Computed values

BaZn₂O₃ (Immm) | r2SCAN | mean electron effective mass: 0.34 m_e
C₆H₄N₂Se (P2₁/c) | r2SCAN+rVV10 | mean electron effective mass: 3.60 m_e
Rb₂PbSnSb₂ (P3m1) | r2SCAN+rVV10 | mean electron effective mass: 0.17 m_e
K₂Mg₂Si₂O₇ (P-31m) | r2SCAN | mean electron effective mass: 0.43 m_e
CoOs2F12 (P-1) | r2SCAN+U+rVV10 | mean electron effective mass: 24.00 m_e
Au₄I₃Cl (Cmm2) | r2SCAN+rVV10 | mean electron effective mass: 0.55 m_e
C₁₀H₅ClF₂N₂OS (P-1) | r2SCAN+rVV10 | mean electron effective mass: 6.30 m_e
USn₂Cl₈ (C2/m) | r2SCAN+rVV10 | mean electron effective mass: 5.30 m_e
NaMgInCl6 (P-31c) | r2SCAN+rVV10 | mean electron effective mass: 0.86 m_e
NaAgMoCl6 (P-31c) | r2SCAN+U | mean electron effective mass: 3.70 m_e
PaI3Br (C2/m) | r2SCAN+rVV10 | mean electron effective mass: 11.00 m_e
hawleyite (CdS) | r2SCAN | mean electron effective mass: 0.17 m_e; vs experiment: CdS (phase not stated): electron mass = 0.2 m_e (isotropic)
LaZn3As3 (P63/m) | r2SCAN+rVV10 | mean electron effective mass: 0.59 m_e
CsC₁₀ (Im-3) | r2SCAN | mean electron effective mass: 2.90 m_e
AlPS₄ (P2₁/c) | r2SCAN+rVV10 | mean electron effective mass: 0.96 m_e
CsCeZnS3 (Cmcm) | HSE06 | mean electron effective mass: 0.74 m_e